Computed values

* yttrium aluminum germanide YAl3Ge3 [R-3, rhombohedral], (11-26) face: r2SCAN meta-GGA E_surf 0.9 J m⁻²
* titanium tin nitride Ti2SnN [P63/mmc, hexagonal]: r2SCAN meta-GGA shear modulus μ 81 GPa, Young's modulus E 203 GPa